First-principles data

Nb5Os in Cmmm
functional: r2SCAN
formation energy: -0.22 eV/atom

MnIrO4 in Cmmm
functional: r2SCAN+rVV10
formation energy: -1.50 eV/atom

IrPt2 in P-3m1, interstitial N
functional: r2SCAN
binding energy of one added N atom: -1.33 eV
volume that one added N atom takes up: 10.6 Å³
change of the cell's net moment with one N atom added: 0.00 μB

Ti5Cu3 in P4/mmm, (001) face, slab: large
functional: learned potential, on a structure that it relaxed and DFT didn't
adsorption energy of F by a learned potential, on a structure that it relaxed and DFT didn't: -2.20 eV

BaHgGeTe4 in Ama2
functional: HSEsol
formation energy: -0.71 eV/atom

ThRu2B2 in Fddd, (101) face
functional: PBEsol
work function: 4.07 eV

CsZr2Cl9 in P2/c
functional: r2SCAN+rVV10
theoretical band gap: 3.84 eV

Gd2ZrO5 in P21/c
functional: r2SCAN
shear modulus: 73 GPa
Young's modulus: 190 GPa

6H-perovskite Ba3ZnSb2O9
functional: HSE06
theoretical least direct gap: 4.09 eV
theoretical band gap with spin-orbit coupling: 4.10 eV

Sr14Nb6O29 in P1
functional: HSE06
magnetic moment: 0.00 μB/atom

příbramite (CuSbSe2) in Pnma
functional: an optimally tuned hybrid (PBE-based)
tuned share of exact exchange at short range: 24.4 %
spread of the Wannier function that it's tuned on: 3.57 Å²

MgSnP2 in I-42d
functional: r2SCANh
volume: 24.9 Å³/atom